DFT (PBEsol) gives GaTi2 [P63/mmc, #194] (-4.5% biaxial strain in the (0001) plane) a relative change in the (0001) interplanar spacing of 2.678 %. DFT (r2SCAN) gives AlNbN2 [P3m1, #156] (on the lattice of WAlN2) a DOS within ~0.2 eV of EF of 0.428 states/eV per atom, a Fermi-surface average of vF of 2.262 10⁵ m/s, an orientationally averaged unscreened plasma frequency of 2.445 eV, a basal-plane Drude plasma energy ħω_p of 2.455 eV, a Drude plasma energy ħω_p along the c axis of 2.426 eV and a mean ρ0 × λ over crystal directions of 19.57 10⁻¹⁶ Ω m².